Calculated properties

Q: What does DFT-PBEsol give for germanium at the nickel position (Ge_Ni) in gamma′-Ni3Al (sublattice concentration 1/24)?
A: The density of states within about 0.4 eV of the Fermi level is 0.891 states/eV per atom, the net spin moment of the cell is 0.007 μB and the largest spin moment on one atom is 0.001 μB.

Task: estimate the r2SCAN+rVV10 result for Sn1 Te5 (Cmcm, No. 63).
Answer: volume 34.2 Å³/atom

Q: What does DFT-PBEsol give for lead at the copper position (Pb_Cu) in rhombohedral LaCuO3 (sublattice concentration 1/8) (remark: doubtful)?
A: The substitution energy is 0.39 eV.

Task: estimate the hybrid DFT (HSE06) result for MgLaZn2In (I-4m2).
Answer: density of states within about 0.4 eV of the Fermi level 0.438 states/eV per atom

Task: estimate the DFT-PBEsol result for Ag2 Bi1 Sb1 Se4 (Imma, No. 74) (remark: without LO-TO splitting).
Answer: highest zone-center phonon 157 cm-1

Task: estimate the DFT (r2SCAN) result for zirconium at the europium position (Zr_Eu) (site 3 of 3) in Eu2 O3 (C2/m, No. 12) (sublattice concentration 1/12).
Answer: density of states within about 0.4 eV of the Fermi level 0.500 states/eV per atom, spin polarisation near the Fermi level 100 %, net spin moment of the cell 67 μB and largest spin moment on one atom 6.106 μB

Q: What does SG4 give for Ir5 Ta3 (Cmmm, No. 65)?
A: The density of states within about 0.4 eV of the Fermi level is 0.676 states/eV per atom.

Task: estimate the SOGGA result for a neutral missing magnesium atom (v_Mg) in Ca4 Mg1 (Cc, No. 9) (calcium-rich, 30 atoms/cell) (remark: doubtful: it includes the strain energy of another functional's geometry).
Answer: formation energy 0.68 eV

Q: What does DFT-PBEsol give for NiHfAs2 (P4/nmm)?
A: The formation energy is -0.72 eV/atom.

Task: estimate the DFT (LDA) result for an atomically thin sheet of Mo2 S1 Se5 W1 (Cm, No. 8) (layer count 2) (remark: doubtful).
Answer: electron affinity 4.38 eV

Task: estimate the DFT (r2SCAN) result for a film, in (001) orientation, of Au1 Fe2 Pd8 (ca. 12 Å thick, in the ordered crystal's own setting, outermost Pd sites occupied by Cu).
Answer: density of states within about 0.2 eV of the Fermi level 0.547 states/eV per atom, spin polarisation near the Fermi level -49.72 % and largest spin moment on one atom 3.583 μB

Q: What does DFT (r2SCAN) give for the (10-10) surface of Au3 Cu2 In3 Pd1 (P-62m, No. 189) (19.8 Å thick film)?
A: The mean distance to the nearest neighbour is 2.719 Å, the distance between the film's outermost nuclei is 17.92 Å and the shortest distance between two atoms is 2.665 Å.